Simulation summary

Ba4Hf3O10 (I4/mmm), -3% uniaxial strain along [001]
functional: r2SCAN
remark: doubtful: two programs disagree under PBEsol
energy relative to the unstrained cell: 11.19 meV/atom